Q: What does r2SCAN meta-GGA give for neutral antisite Cu on the Pt sublattice in PtAu₂Cu₃ intermetallic in C2/m (36-atom cell)?
A: The near-Fermi-level density of states (DOS, window half-width ≈ 0.4 eV) is 0.273 states/eV per atom.

Task: estimate the r2SCAN+rVV10 result for Nb substituting for Ti (3-fold site) in WTiC2 in P31m (1 in 9).
Answer: near-Fermi-level density of states (DOS, window half-width ≈ 0.4 eV) 0.416 states/eV per atom

Task: estimate the GAM result for NbMo₅Pt₂ intermetallic in P4̄m2.
Answer: near-Fermi-level density of states (DOS, window half-width ≈ 0.4 eV) 1.095 states/eV per atom

Task: estimate the rev-vdW-DF2 result for BaZn₂AlGe (barium zinc aluminum germanide) in I4mm.
Answer: near-Fermi-level density of states (DOS, window half-width ≈ 0.4 eV) 0.331 states/eV per atom

Q: What does AM05 give for a N substitutional on C (next to 6 Ti) in TaNb₄Ti₂C₇ (tantalum niobium titanium carbide) in R3̄m (14.3% N)?
A: The near-Fermi-level density of states (DOS, window half-width ≈ 0.4 eV) is 0.355 states/eV per atom.

Q: What does GGA-PBEsol give for an As substitutional on Si in Zr₅Sn₃Si (zirconium tin silicide) in P6₃/mcm (1 in 4)?
A: The near-Fermi-level density of states (DOS, window half-width ≈ 0.4 eV) is 0.564 states/eV per atom.

Q: What does r2SCAN meta-GGA give for a vanadium substitutional on Ti (next to 4 Co, 4 Ru and 6 Ti) in Ti₃RuCoCu intermetallic in P4mm (1 in 12)?
A: The near-Fermi-level density of states (DOS, window half-width ≈ 0.4 eV) is 0.743 states/eV per atom, the electron spin polarization in an energy window around E_F is 18.55 %, the total magnetic moment per cell is 3.048 Bohr magnetons and the largest local magnetic moment (spin contribution) is 1.367 Bohr magnetons.

Task: estimate the r2SCAN+rVV10 result for the (110) face of NiBi₂ intermetallic in Pa3̄ (6.9 Å film).
Answer: near-Fermi-level density of states (DOS, window half-width ≈ 0.4 eV) 0.495 states/eV per atom

Q: What does r2SCAN+rVV10 give for AuGa2Se4 in P-42m?
A: The near-Fermi-level density of states (DOS, window half-width ≈ 0.4 eV) is 0.431 states/eV per atom.

Q: What does mBEEF give for Ba substituting for Sr (4-fold site) in Sr3Mg2 in P4/mbm (1 in 18)?
A: The near-Fermi-level density of states (DOS, window half-width ≈ 0.4 eV) is 0.989 states/eV per atom.

Q: What does r2SCAN meta-GGA give for Mn₃Rh₂Pt intermetallic in P3̄m1?
A: The near-Fermi-level density of states (DOS, window half-width ≈ 0.4 eV) is 0.578 states/eV per atom, the electron spin polarization in an energy window around E_F is 60.54 %, the G_VRH is 83.99 GPa, the aggregate Young's modulus Y (VRH) is 218.5 GPa, the single-crystal elastic constant C11 is 302.4 GPa and the single-crystal elastic constant C12 is 127.1 GPa.

Task: estimate the HSE06 hybrid DFT result for a Be substitutional on Al in MoSi2-type Cr₂Al (1 in 9).
Answer: near-Fermi-level density of states (DOS, window half-width ≈ 0.4 eV) 0.471 states/eV per atom

Q: What does BEEF-vdW give for an Au substitutional on Pt in Mg₂PtPd intermetallic in Cmmm (12.5% Au)?
A: The near-Fermi-level density of states (DOS, window half-width ≈ 0.4 eV) is 0.278 states/eV per atom.

Q: What does TM give for Mg3AgIn12 in P4/mmm?
A: The near-Fermi-level density of states (DOS, window half-width ≈ 0.4 eV) is 0.393 states/eV per atom.

Task: estimate the GGA-PBEsol result for the neutral Pt vacancy (site 2 of 3) in Pt₅PdZn₂ intermetallic in Pbam (32-atom cell).
Answer: near-Fermi-level density of states (DOS, window half-width ≈ 0.4 eV) 0.793 states/eV per atom

Task: estimate the r2SCAN+D3(BJ) result for Nb₂W₂S₇Te in P1.
Answer: near-Fermi-level density of states (DOS, window half-width ≈ 0.4 eV) 0.457 states/eV per atom

Q: What does r2SCAN meta-GGA give for MnAu4Zn3 in P4/mmm (remark: not the ground state)?
A: The near-Fermi-level density of states (DOS, window half-width ≈ 0.4 eV) is 0.286 states/eV per atom, the electron spin polarization in an energy window around E_F is -12.40 % and the largest local magnetic moment (spin contribution) is 4.160 Bohr magnetons.

Q: What does r2SCAN meta-GGA give for a neutral Sn vacancy in Ba3Zn2Sn2 in C2/m (28-atom cell)?
A: The near-Fermi-level density of states (DOS, window half-width ≈ 0.4 eV) is 0.587 states/eV per atom.

Q: What does AM05 give for MoNi₃ intermetallic in P6₃/mmc?
A: The near-Fermi-level density of states (DOS, window half-width ≈ 0.4 eV) is 1.089 states/eV per atom.

Task: estimate the SOGGA result for neutral antisite Zn on the Si sublattice in Nb₄ZnSi (niobium zinc silicide) in P4/mcc (24-atom cell).
Answer: near-Fermi-level density of states (DOS, window half-width ≈ 0.4 eV) 0.711 states/eV per atom

Task: estimate the GGA-PBEsol result for the neutral O vacancy in Sr₃InO (strontium indium oxide) in Pm3̄m (40-atom cell).
Answer: near-Fermi-level density of states (DOS, window half-width ≈ 0.4 eV) 0.705 states/eV per atom

Q: What does r2SCAN meta-GGA give for Zr₂FeAl₃ intermetallic in P6₃/mmc (remark: not the ground state)?
A: The near-Fermi-level density of states (DOS, window half-width ≈ 0.4 eV) is 0.715 states/eV per atom, the electron spin polarization in an energy window around E_F is 5.57 % and the largest local magnetic moment (spin contribution) is 2.196 Bohr magnetons.

Q: What does GGA-PBEsol give for the neutral Pt vacancy in Mn₂FePt₂Ni₇ intermetallic in Cmmm (24-atom cell)?
A: The near-Fermi-level density of states (DOS, window half-width ≈ 0.4 eV) is 1.014 states/eV per atom, the electron spin polarization in an energy window around E_F is -2.82 %, the total magnetic moment per cell is 28.38 Bohr magnetons and the largest local magnetic moment (spin contribution) is 3.401 Bohr magnetons.

Q: What does GGA-PBEsol give for an Al substitutional on Nb in rock-salt NbC in Fm3̄m (1 in 27)?
A: The near-Fermi-level density of states (DOS, window half-width ≈ 0.4 eV) is 0.350 states/eV per atom.

Task: estimate the r2SCAN meta-GGA result for the neutral Fe vacancy in FeNi₂GeO₆ in R3 (40-atom cell).
Answer: near-Fermi-level density of states (DOS, window half-width ≈ 0.4 eV) 0.142 states/eV per atom, electron spin polarization in an energy window around E_F 73.24 %, total magnetic moment per cell 24 Bohr magnetons and largest local magnetic moment (spin contribution) 3.960 Bohr magnetons

Task: estimate the PBEsol+SOC result for YbFe₂Ge₂ (ytterbium iron germanide) in I4/mmm (remark: 4f moments left out).
Answer: near-Fermi-level density of states (DOS, window half-width ≈ 0.4 eV) 0.878 states/eV per atom, largest local magnetic moment (spin contribution) 1.830 Bohr magnetons and maximum absolute m_orb over all atomic sites 0.059 Bohr magnetons

Q: What does HSE06 hybrid DFT give for a Sb substitutional on Hf in Hf₃Zn₃N (hafnium zinc nitride) in Fd3̄m (1 in 12)?
A: The near-Fermi-level density of states (DOS, window half-width ≈ 0.4 eV) is 0.403 states/eV per atom.

Task: estimate the HSE06 hybrid DFT result for MgZrSc5Sn in Amm2.
Answer: near-Fermi-level density of states (DOS, window half-width ≈ 0.4 eV) 0.996 states/eV per atom and ΔH_mix relative to MgZr₆Sn (P6̄m2) and MgSc₆Sn (P6̄m2) 14.15 meV atom⁻¹

Task: estimate the r2SCAN meta-GGA result for Ca₂Mg₃Pd intermetallic in R3̄m.
Answer: near-Fermi-level density of states (DOS, window half-width ≈ 0.4 eV) 0.583 states/eV per atom

Task: estimate the DFT-LDA result for L12 TaRh₃ in Pm3̄m.
Answer: near-Fermi-level density of states (DOS, window half-width ≈ 0.4 eV) 0.621 states/eV per atom

Task: estimate the optB86b-vdW result for Mg₂Pd₂Pt₄B (magnesium palladium platinum boride) in I4/mmm.
Answer: near-Fermi-level density of states (DOS, window half-width ≈ 0.4 eV) 0.532 states/eV per atom

Task: estimate the HSE06 hybrid DFT result for the neutral Pt vacancy (next to 1 As and 7 Pt) in Ba₂Pt₈As (barium platinum arsenide) in Cm (33-atom cell).
Answer: near-Fermi-level density of states (DOS, window half-width ≈ 0.4 eV) 0.391 states/eV per atom